First-principles data

GaN (gallium(III) nitride), rhenium incorporated on the gallium sublattice (Re_Ga), charge +3, spin 1/2, about Cs symmetry, nucleus: N with 1 Re at 1.86 Å and 3 Ga at 2.06 to 2.14 Å, 1.86 Å from the atom with the most spin by HSE06 → smallest-magnitude principal value of the ¹⁴N hyperfine tensor 3.98 MHz, ¹⁴N principal hyperfine coupling constant (middle by magnitude) -4.03 MHz, ¹⁴N HFC tensor principal value of greatest magnitude -4.99 MHz, core contribution to A_iso(¹⁴N) -1.17 MHz
AlN (aluminium nitride), nitrogen–yttrium complex (N_i–Y_Al), charge +1, spin 1, about C1 symmetry, nucleus: N with 1 N at 1.25 Å, 2 Al at 1.81 to 2.30 Å and 1 Y at 2.31 Å, part of the defect and with the most spin by HSE06 → smallest-magnitude principal value of the ¹⁴N hyperfine tensor -10.8 MHz, ¹⁴N principal hyperfine coupling constant (middle by magnitude) 22.9 MHz, ¹⁴N HFC tensor principal value of greatest magnitude 34.1 MHz, core contribution to A_iso(¹⁴N) -25.2 MHz
BN (boron nitride) [F-43m, No. 216], vacancy–silicon complex (Vac_N–Si_B), charge +1, spin 1/2, about Cs symmetry, nucleus: N with 4 B at 1.52 to 1.56 Å, 1.52 Å from the atom with the most spin, mean of 2 alike by HSE06 → smallest-magnitude principal value of the ¹⁴N hyperfine tensor 7.71 MHz, ¹⁴N principal hyperfine coupling constant (middle by magnitude) 7.76 MHz, ¹⁴N HFC tensor principal value of greatest magnitude 14.5 MHz, core contribution to A_iso(¹⁴N) -1.66 MHz
beta-trisilicon tetranitride, rhenium incorporated on the silicon sublattice (Re_Si), charge +2, spin 1/2, about Cs symmetry, nucleus: N with 2 Si at 1.79 Å and 1 Re at 1.87 Å, 1.87 Å from the atom with the most spin by HSE06 → smallest-magnitude principal value of the ¹⁴N hyperfine tensor -4.29 MHz, ¹⁴N principal hyperfine coupling constant (middle by magnitude) -4.47 MHz, ¹⁴N HFC tensor principal value of greatest magnitude 23.4 MHz, core contribution to A_iso(¹⁴N) -8.82 MHz